Calculated properties

With transition-state theory on optB88-vdW//r²SCAN+rVV10, we obtain for the reaction HfCp(NMe2)3 → C11H22HfN3* + H* (by C-H scission; HfCp(NMe2)3 = (cyclopentadienyl)tris(dimethylamido)hafnium) on Ru(0001), with a full layer of H in fcc hollows (1.01 nm² cell, gas at 10 Pa) (remark: r2SCAN+rVV10 missed its lab check on sticking probabilities; a lower, reacted state exists; another reaction may be faster) an Arrhenius activation energy at 250 °C, relative to the adsorbed state of 1.21 eV, a log10 k_fwd (k_fwd in s⁻¹, adsorbed reactant) at 250 °C of 1.6, a lg(k_rev/s⁻¹), T = 250 °C of 10.6 and a log10 of the reaction probability per surface collision at 250 °C of -7.7.